{"compound": "diamond cubic silicon", "space_group": "Fd-3m", "system": "v_Si-S_Si pair, charge +1, spin 1/2, about Cs symmetry, nucleus: Si with 4 Si at 2.35 to 2.36 Å, 3.81 Å from the atom with the most spin", "method": "DD-PBE0 on HSE06 geometries", "remark": "the isotropic part lacks core polarization", "isotropic hyperfine constant a(²⁹Si) [MHz]": -23.1, "anisotropic HF interaction constant b for ²⁹Si (defined by A∥ = a + 2b) [MHz]": -4.74}
{"compound": "4H-SiC", "space_group": "P63mc", "system": "interstitial Ni, 4H polytype, charge +2, spin 1, about C3v symmetry, nucleus: Si with 4 C at 1.87 to 1.93 Å, 3.78 Å from the atom with the most spin, mean of 3 alike", "method": "PBEsol on HSE06 geometries", "remark": "the isotropic part lacks core polarization", "isotropic hyperfine constant a(²⁹Si) [MHz]": -5.55, "anisotropic HF interaction constant b for ²⁹Si (defined by A∥ = a + 2b) [MHz]": -1.03}